{"formula": "Li2GeSSe2", "sg": "Imm2", "xc": "r2SCAN", "remark": "without LO-TO splitting", "highest zone-center phonon frequency [cm-1]": 369}